Compound & System & Theory & Remark & Vertical level above valence band of amorphous InGa3Zn2O8 (charge +1 to +2) [eV] & Relaxation energy after the vertical transition (charge +1 to +2) [eV] & Mass-weighted displacement ΔQ between the charge states (+2/+1) [amu^½ Å] \\
\hline
oxygen vacancy near the a-Al2O3/a-InGa3Zn2O8 interface & z = 1.6 Å into a-InGa3Zn2O8 (z = 0 at interface 2), bonding neighbors: 1 Ga, 2 Zn & DFT-HSE06 & one site in one model; one charge is only metastable; includes a wider rearrangement of the stack; a lower structure may be missing; this method missed its lab check; includes rebonding & 1.84 & 2.75 & 20.2 \\